HfZrO4 (space group Pc), (010) surface, 5.0 Å film by DFT-PBEsol => ionization energy 7.25 eV
KIBr2 (space group No. 166), neutral I_Br, 28 atoms per supercell by DFT (LDA) => computed widest band gap in the vicinity of the Fermi level 1.435 eV, computed highest occupied to lowest unoccupied eigenvalue gap 1.435 eV
CrTi3C2N2 (space group P4mm), neutral N vacancy (next to 4 Cr and 2 Ti), 32-atom cell by DFT-PBEsol => mean density of states in a window of roughly ±0.4 eV centred on E_F 0.356 states/eV per atom, total spin moment m_s of the cell 0.000 μB, highest spin magnetic moment among all atomic sites 1.905 μB
In2AlBSb4(010) surface (space group No. 8), d_slab = 6.4 Å by DFT-HSE06 (remark: doubtful) => electron affinity χ 4.76 eV
La3Ti2N6, (101) slab, thickness t ≈ 8 Å (ordered-cell indices) by HISS => computed energy band gap 0.00 eV
CaGa2O4 (space group No. 227), Na_Ca, sublattice concentration 1/4 by DFT-r2SCAN => cell parameter a 8.670 angstrom, average distance from the impurity site to the 4 nearest atoms 2.164 angstrom, atomic volume change ΔΩ/Ω_0 -0.638 %
BaZrO3 (space group No. 140), vanadium on the Zr site, sublattice concentration 1/8 by DFT-r2SCAN => total spin moment m_s of the cell 1 μB, highest spin magnetic moment among all atomic sites 0.844 μB
MgSn2As2, (11-20) film, about 8 Å thick (on the ordered crystal's own axes), with Ge for the outermost Sn by DFT-HSE06 => electron affinity χ 4.56 eV